crystal & symmetry & functional & remark & directionally averaged hole effective mass (harmonic mean) [m_0] \\
\hline
Mg2Cd2CaZnS6 & Cm & DFT-LDA & doubtful & 0.656 \\
RbGaO2 & Fd-3m & DFT (PBEsol) & doubtful & 2.667 \\